1. B₄Sb₃P (P4̄3m): PBEsol+D3(BJ) (remark: doubtful: it includes the strain energy of another functional's geometry) E_mix (ref. BP and BSb, both F4̄3m) 80.80 meV atom⁻¹
2. B₂SbP (P4̄m2): PET-MAD-S 1.6 (machine-learned potential) E_mix (ref. BP and BSb, both F4̄3m) 147.7 meV atom⁻¹
3. B4SbP3 (P-43m): PET-MAD-S 1.6 (machine-learned potential) E_mix (ref. BP and BSb, both F4̄3m) 126.9 meV atom⁻¹